orthorhombic BiSbSe3 (Immm) / MACE-MPA-0 (machine-learned potential) / lowest optical phonon at the zone centre (negative if imaginary) -83.54 cm⁻¹